First-principles data

CaMgO2 (R-3m); r2SCAN meta-GGA; average volume per atom: 11.5 Å3/atom
Sc$_{2}$GaTiO$_{6}$ (R3); r²SCAN+U (remark: the magnetic order is undecided); maximum local magnetic moment: 0.68 μ_B; magnetisation μ$_{0M}$: 0.11 T; energy gain of the FM state over the most stable alternative spin configuration: 0.0 meV per magnetic atom